{"compound": "tetragonal perovskite lead titanate", "system": "substitutional vanadium on the Ti site, 12.5% V", "method": "r2SCAN+rVV10", "remark": "doubtful: it relaxed to a cell whose proportions differ from the given one's by over 8%", "net spin moment of the cell [μB]": 1, "largest spin moment on one atom [μB]": 0.745}
{"compound": "tetragonal CoFe3MnNi3", "space_group": "I4mm, tetragonal", "method": "hybrid DFT (HSE06)", "remark": "doubtful: it includes the strain energy of another functional's geometry", "formation energy [eV/atom]": -0.09}